First-principles data

Within r²SCAN, ScMg$_{4}$Ga$_{5}$ (space group P4/mmm) is found to have a states at the Fermi level of 0.38 per eV per atom.
CePdGa3 (space group Cmcm) was studied in r²SCAN, where its states at the Fermi level equals 0.44 per eV per atom.
Ta$_{2}$Nb$_{3}$Mo$_{2}$ (space group R$\bar{3}$m) was studied in r²SCAN, where its states at the Fermi level equals 0.94 per eV per atom.
Within r²SCAN, CrMn$_{2}$Fe$_{5}$ (space group I4/mmm) is found to have a states at the Fermi level of 0.78 per eV per atom.
CuAuGa (space group I4mm) was studied in r²SCAN, where its states at the Fermi level equals 0.26 per eV per atom.
Sr2MnPd3Sb4 (space group P-4m2) was studied in r²SCAN, where its states at the Fermi level equals 0.31 per eV per atom.
Sr2Pd6SiP (space group R-3m) was studied in r²SCAN, where its states at the Fermi level equals 0.43 per eV per atom.
CaPd$_{2}$Ag$_{4}$ (space group I4/mmm) was studied in r²SCAN, where its states at the Fermi level equals 0.31 per eV per atom.
ScNiAl$_{3}$ (space group Pnma) was studied in r²SCAN, where its states at the Fermi level equals 0.45 per eV per atom.
La$_{2}$MgGe$_{2}$ (space group P4/mbm) was studied in r²SCAN, where its states at the Fermi level equals 0.34 per eV per atom.
LiMgGa$_{4}$ (space group P$\bar{6}$m2) was studied in r²SCAN, where its states at the Fermi level equals 0.25 per eV per atom.
Within r²SCAN, Sc$_{2}$RuIn$_{3}$ (space group P6$_{3}$/mmc) is found to have a states at the Fermi level of 0.55 per eV per atom.
Within r²SCAN, HfVP (space group Pnma) is found to have a states at the Fermi level of 0.42 per eV per atom.
MnRu$_{3}$ (space group Pmmn) was studied in r²SCAN, where its states at the Fermi level equals 0.78 per eV per atom.
Within r²SCAN, CrHf3Se6 (space group R-3) is found to have a states at the Fermi level of 0.29 per eV per atom.
Y$_{4}$Ru$_{3}$Ag (space group P4/mmm) was studied in r²SCAN, where its states at the Fermi level equals 0.41 per eV per atom.
Nb$_{4}$SnC$_{2}$Se (space group P$\bar{6}$m2) was studied in r²SCAN, where its states at the Fermi level equals 0.39 per eV per atom.
CuAsTe (space group C2/m) was studied in r²SCAN, where its states at the Fermi level equals 0.34 per eV per atom.
Ni2ZrSi (space group P63/mmc) was studied in r²SCAN, where its states at the Fermi level equals 0.63 per eV per atom.
La$_{2}$Cu$_{2}$Sn$_{3}$ (space group Cmcm) was studied in r²SCAN, where its states at the Fermi level equals 0.24 per eV per atom.
Within r²SCAN, Rh$_{4}$Zn$_{2}$InGa (space group P4/mmm) is found to have a states at the Fermi level of 0.29 per eV per atom.
Ag$_{2}$InSiTe$_{4}$ (space group Fmm2) was studied in r²SCAN+rVV10, where its states at the Fermi level equals 0.19 per eV per atom.
Sc$_{12}$Ni$_{5}$In (space group Immm) was studied in r²SCAN, where its states at the Fermi level equals 0.93 per eV per atom.
Rb3BiU3Se8 (space group R-3m) was studied in r²SCAN+rVV10, where its states at the Fermi level equals 0.23 per eV per atom.